Computed values

With PBEsol, we obtain for SrYAuSe2S [Pm] a harmonic mean of the directional hole effective masses of 0.497 m0. With TASK, we obtain for ordered Cs₀.₅Na₂.₅Bi [P3m1, No. 156] a harmonic mean of the directional hole effective masses of 0.878 m0.